[r2SCAN+rVV10] a free-standing (110) film of 6 cation layers cut from tetragonal (P42/nmc) Hf0.5Zr0.5O2, indexed on a 3.6 × 3.6 × 5.2 Å cell, Hf and Zr in alternate planes, with 2 HF taken up on each face per 26 Å² cell (remark: not checked against measurements; it may have no barrier to the lower form; only metastable): Δd_1,2/d_bulk (cation layers counted from the surface, average of both surfaces) = 0.3 %, Δd_2,3/d_bulk (cation layers counted from the surface, average of both surfaces) = -0.2 %, Δd_3,4/d_bulk (cation layers counted from the surface, average of both surfaces) = 0.1 %